crystal; space group; system; functional; result
Li4H2O2BrCl; Pm, no. 6; -; LC-ωPBE; calculated lowest direct bandgap 10.48 eV
MgHfN2; R-3m; -1.5% uniaxial strain along [0001]; DD-PBE0; calculated lowest direct bandgap 3.248 eV
Sr10MgCd; I4/mmm, no. 139; on the lattice of Ca10MgCd; r2SCAN; min. optical phonon freq. at Γ (imag. as negative) 41.48 cm^-1
Ca5B3O9F; Cm, no. 8; at 2 GPa; HSE06+BSE; "binding energy of the first direct exciton 0.860 eV; refractive index at 589 nm including excitonic effects 1.750"
LuIn2AuO6; P-1, no. 2; -; vdW-DF-cx; mean atomic volume 12.9 Å3/atom
CaMg3Au4; P4/mmm, no. 123; -; r2SCAN; formation enthalpy -0.63 eV atom⁻¹
Ca2GaNbO6; I4/m, no. 87; -; r2SCAN; mean atomic volume 11.5 Å3/atom
Ta5Mo; C2/m; -; OFR2; D(E) averaged from about 0.2 eV below to about 0.2 eV above EF 1.057 states/eV per atom